First-principles data

Ba2In2O5 in Ima2 by r2SCAN => mass density 6.33 g/cc, energy relative to competing phases 1 meV per atom, cohesive energy 4.88 eV per atom
TiSb3C8N8H20F24 in #1 by r2SCAN+rVV10 => mass density 2.69 g/cc, energy relative to competing phases 205 meV per atom, cohesive energy 4.14 eV per atom
Hf5Ge3C in #193, spin-paired calculation by r2SCAN => mass density 12.16 g/cc, cohesive energy 6.53 eV per atom, electronic DOS g(EF) 0.513 per eV per atom
zabuyelite (Li2CO3) in C2/c by r2SCAN => mass density 2.11 g/cc, energy relative to competing phases -231 meV per atom, cohesive energy 5.22 eV per atom [experimental value: density = 2.11 g/cm³ (273 K)]
Pt3Te2 in Cmcm by r2SCAN => mass density 13.99 g/cc, energy relative to competing phases 238 meV per atom, cohesive energy 4.38 eV per atom, electronic DOS g(EF) 0.44 per eV per atom
BaLaCuTe3 in Pnma by r2SCAN => mass density 5.88 g/cc, energy relative to competing phases -17 meV per atom, cohesive energy 4.32 eV per atom
Pt3TlAs in #99 by r2SCAN+rVV10 => mass density 15.41 g/cc, energy relative to competing phases -24 meV per atom, cohesive energy 5.04 eV per atom, electronic DOS g(EF) 0.18 per eV per atom
spinel CdGa2O4 in Fd-3m by r2SCAN+rVV10 => mass density 6.62 g/cc, energy relative to competing phases -10 meV per atom, cohesive energy 4.60 eV per atom [experimental value: density = 6.62 g/cm³ (spinel, X-ray density)]
MgCdPo2 in R3m by r2SCAN+rVV10 => mass density 6.22 g/cc, energy relative to competing phases 4 meV per atom, cohesive energy 2.52 eV per atom
MnFe6Ga6 in R-3m by r2SCAN => mass density 7.62 g/cc, energy relative to competing phases 88 meV per atom, cohesive energy 3.77 eV per atom, electronic DOS g(EF) 0.45 per eV per atom
TiSnO4 in #113 by r2SCAN => mass density 5.67 g/cc, energy relative to competing phases 43 meV per atom, cohesive energy 5.75 eV per atom
Mg2PdAg in #123 by r2SCAN => mass density 6.46 g/cc, energy relative to competing phases 0 meV per atom, cohesive energy 3.06 eV per atom, electronic DOS g(EF) 0.32 per eV per atom
Li2Cd2O3 in R-3m by r2SCAN => mass density 6.20 g/cc, energy relative to competing phases 0 meV per atom, cohesive energy 3.53 eV per atom
Sc3IrAl3Si2 in P-62m by r2SCAN => mass density 5.02 g/cc, energy relative to competing phases -48 meV per atom, cohesive energy 5.30 eV per atom, electronic DOS g(EF) 0.28 per eV per atom
Na3MoO4 in #2 by r2SCAN+U => mass density 3.95 g/cc
Fe5Co2 in C2/m by r2SCAN => mass density 8.21 g/cc, energy relative to competing phases 2 meV per atom, cohesive energy 4.83 eV per atom, electronic DOS g(EF) 0.34 per eV per atom
SrLaPt in #62 by r2SCAN => mass density 7.70 g/cc, energy relative to competing phases 54 meV per atom, cohesive energy 4.60 eV per atom, electronic DOS g(EF) 0.84 per eV per atom
Li3CuO3 in #136 by r2SCAN => mass density 3.29 g/cc, energy relative to competing phases -44 meV per atom, cohesive energy 4.08 eV per atom [experimental value: density = 3.17 g/cm³ (Li3AuO3 type, powder)]
AlHf3N2 in #194 by PBEsol => mass density 11.65 g/cc, energy relative to competing phases 15 meV per atom, electronic DOS g(EF) 0.35 per eV per atom
MnCo2Al4 in R-3m by r2SCAN => mass density 5.05 g/cc, energy relative to competing phases 22 meV per atom, cohesive energy 4.27 eV per atom, electronic DOS g(EF) 0.33 per eV per atom
K2PtC2 in #164 by r2SCAN+rVV10 => mass density 4.26 g/cc, energy relative to competing phases -35 meV per atom, cohesive energy 4.82 eV per atom
Mg12Zn11SnSe24 in Pm by HSEsol => mass density 4.27 g/cc, energy relative to competing phases 53 meV per atom
Sr3Sc2O6 in #139 by r2SCAN => mass density 4.51 g/cc, energy relative to competing phases 35 meV per atom, cohesive energy 6.14 eV per atom
chalcopyrite ZnSnP2 by r2SCAN+rVV10 => mass density 4.57 g/cc, energy relative to competing phases -31 meV per atom, cohesive energy 3.32 eV per atom [experimental value: density = 4.527 g/cm³ (chalcopyrite, X-ray)]